First-principles data

[r²SCAN] ScV4C4H (I4/m), (310) surface: work function = 3.71 eV
[r²SCAN] hcp Co (P6₃/mmc, No. 194), (202̄1) surface plane: work function = 4.70 eV; vs experimental value: Co (P63/mmc): work function = 5 eV (approximate mid-value of reported values)
[r²SCAN] Sc₂RuAl (Fm3̄m, No. 225), (331) surface plane: work function = 3.41 eV
[r²SCAN] LiGa₂Al (P4/mmm, No. 123), (221) surface plane: work function = 4.01 eV